BEEF-vdW run on MoW7N8 [Imm2] (remark: doubtful: it includes the strain energy of another functional's geometry) finished: E_mix (ref. MoN and WN, both P63/mmc) = 5.672 meV/atom